* WC-type MoN (P-6m2): DFT-r2SCAN absorption of a small sphere in water (400 to 700 nm) 22 μm²/μm³, absorption of a small sphere in water (700 to 1350 nm) 2.9 μm²/μm³
* CaB$_4$ (No. 127): DFT-r2SCAN shear modulus 122 GPa, Young's modulus 287 GPa, Poisson ratio 0.18, density 2.65 g/cm³, hydrostatic bulk modulus 148 GPa, universal anisotropy index 0.51
* Bi$_2$In$_2$Ca (No. 194): r2SCAN+rVV10 states at Fermi level with spin-orbit coupling 0.10 per eV per atom
* CrAc$_2$O$_6$ (No. 15): DFT-r2SCAN hole mass (along b) 2.1 m_e, hole mass (along c) 2.6 m_e, hole mass (normal to the bc plane) 40 m_e
* SnIrRhZr (No. 216): DFT-r2SCAN volume 17.2 Å³ per atom
* CsKNbSeS2 (P-1): r2SCAN+rVV10 distance to the next valence band 1.40 eV
* Tl2AgPaS4 (P2/m): r2SCAN+rVV10 energy above hull 0.0 meV/atom, cohesive energy 4.37 eV/atom, density 7.38 g/cm³, formation energy with spin-orbit coupling -0.956 eV/atom
* Ag$_6$I$_5$Cl (No. 156): r2SCAN+rVV10 energy above hull 23 meV/atom, cohesive energy 2.61 eV/atom, density 5.97 g/cm³, formation energy with spin-orbit coupling -0.302 eV/atom
* C$_{20}$H$_{14}$Te$_2$ (No. 15): r2SCAN+rVV10 shifted to the HSE06 gap onset of direct absorption at 1 per μm 3.32 eV, calculated onset above band gap 0.05 eV, onset of direct absorption at 10 per μm 3.54 eV, direct absorption at 589 nm 0.00 per μm, efficiency of an ideal solar cell 0.5 μm thick by direct absorption 2.2 %
* Hf$_6$ON$_2$ (No. 162): DFT-r2SCAN unscreened plasma energy of free electrons 2.66 eV, least unscreened plasma energy over polarisations 2.61 eV, sunlight absorbed by an opaque piece 51 %, daylight through a 10 nm film 32 %, mean interband ε2 from 800 to 2500 nm 27
* Zn$_4$Rh$_5$Sc (No. 123): DFT-r2SCAN electrons per atom (filled shells, Sc 3d) 1.8, band centre from the Fermi level (filled shells, Sc 3d) -2.42 eV, electrons per atom (filled shells, Rh 4d) 8.7, band centre from the Fermi level (filled shells, Rh 4d) -2.07 eV, electrons per atom (filled shells, Zn 3d) 10, band centre from the Fermi level (filled shells, Zn 3d) -6.74 eV
* GaPd$_2$Sr$_3$ (No. 62): DFT-r2SCAN states at the Fermi level per eV per atom of its element (Sr 4d) 0.54, states at the Fermi level per eV per atom of its element (Pd 4d) 0.15, states at the Fermi level per eV per atom of its element (Ga 4s) 0.050, states at the Fermi level per eV per atom of its element (Ga 4p) 1.02